Computed values

Crystal, Symmetry, Case, Theory, Maximum host-atom displacement Δr_max [Å]
TiMoN2, P-6m2, "neutral O interstitial defect, 36-atom supercell", PBE, 0.560
ThCu2H2, P6/mmm, "neutral H vacancy, 30-atom cell", r2SCAN, 0.066